Q: What does r2SCAN give for B2 CaPd?
A: The unit-cell parameter a is 3.504 Å.
In experiments on CaPd (Pm-3m), a = 3.518 Å (cP2).

Q: What does PBEsol give for rock salt GaN with Yb on 4.17% of the cation sites (stress-free, one quasi-random Ga46Yb2N48 cell) (remark: not checked against measurements)?
A: The a lattice parameter is 4.250 Å.

Q: What does r²SCAN+rVV10 give for (Sc, Ta) co-doped BaTiO3 perovskite (1 Sc and 1 Ta on Ti sites per 8 f.u.) (lowest-energy configuration found, zero stress, space group Cm, pseudocubic axes with a ≤ b ≤ c) (remark: not checked against measurements)?
A: The unit cell parameter a is 4.017 Å, the length of lattice vector b is 4.017 Å, the lattice parameter c is 4.071 Å, the cell volume divided by the number of formula units is 65.69 Å³, the avg. ∠M–X–M (X = anion linking MX₆ octahedra) is 173.7 ° and the maximum deviation from 90° of the angles between lattice vectors is 0.1 °.

Task: estimate the r2SCAN result for planar-constrained hexagonal h-GaN with 16.7% of the cations replaced by Gd (on a wurtzite-phase (0001) template at +1% epitaxial strain, single quasirandom Ga40Gd8N48 supercell) (remark: not checked against measurements).
Answer: a lattice parameter 3.331 Å and lattice constant c 5.138 Å

Q: What does r2SCAN give for zinc blende Al0.75Sc0.25N with P on 8.33% of the anion sites (fully relaxed, single Al36Sc12P4N44 SQS) (remark: not checked against measurements)?
A: The a lattice parameter is 4.579 Å.

Task: estimate the r²SCAN+rVV10 result for rutile-phase TiO2 containing 2 Al in place of Ti and 1 vacant O site per 16 formula units (lowest arrangement found, (101) film clamped to the lattice of IrO2, space group Cm, the ideal rutile cell's axes) (remark: not checked against measurements; the rutile cell can't hold a distortion that may lower it; functionals give different space groups; for one orientation of the dopants).
Answer: unit cell parameter a 4.619 Å, length of lattice vector b 4.474 Å, lattice parameter c 2.949 Å, cell volume divided by the number of formula units 30.46 Å³ and maximum deviation from 90° of the angles between lattice vectors 1.0 °

Q: What does r2SCAN give for MgZn2-type ZrRu2?
A: The unit-cell parameter a is 5.142 Å and the lattice parameter c is 8.571 Å.
In the lab, it shows a = 5.14, c = 8.51 Å (C14).

Task: estimate the LDA result for wurtzite AlN alloyed with Mg and Sn at 16.7% and 16.7% of the cation sites, respectively (fully relaxed, single Al32Mg8Sn8N48 SQS) (remark: not checked against measurements).
Answer: a lattice parameter 3.190 Å and lattice constant c 5.104 Å

Q: What does PBEsol give for (Y, F) co-doped rutile TiO2 with 1 Y replacing Ti and 1 F replacing O in 16 formula units (lowest-energy config. found, stress = 0, SG Cm, ideal rutile axes, a ≤ b) (remark: not checked against measurements; the rutile cell can't hold a distortion that may lower it)?
A: The unit cell parameter a is 4.624 Å, the length of lattice vector b is 4.624 Å, the lattice parameter c is 2.979 Å, the cell volume divided by the number of formula units is 31.86 Å³ and the maximum deviation from 90° of the angles between lattice vectors is 0.1 °.

Q: What does r²SCAN+rVV10 give for planar-constrained hexagonal h-Al0.67Sc0.33N with 8.33% of the cations replaced by La (on a wurtzite-phase (0001) template at +2% epitaxial strain, single quasirandom Al28Sc16La4N48 supercell) (remark: not checked against measurements)?
A: The a lattice parameter is 3.396 Å and the lattice constant c is 4.586 Å.

Task: estimate the LDA result for a (110) superlattice of rock-salt SrO and BaO (3 and 1 cation planes in turn, stress-free, space group Pmmm, pseudocubic axes a ≤ b) (remark: not checked against measurements).
Answer: unit cell parameter a 5.167 Å, length of lattice vector b 5.167 Å, lattice parameter c 5.174 Å, cell volume divided by the number of formula units 34.54 Å³ and maximum deviation from 90° of the angles between lattice vectors 0.4 °

Q: What does PBEsol give for orthorhombic YPd (Cmcm) (cell edges ordered a < c < b)?
A: The unit-cell parameter a is 3.675 Å, the length of lattice vector b is 10.393 Å and the lattice parameter c is 4.521 Å.